Crystal	Symmetry	Functional	Lowest zone-center optical phonon frequency (negative if imaginary) [cm^-1]
BaSr2CaTe4	P2/m	r2SCAN meta-GGA	48.51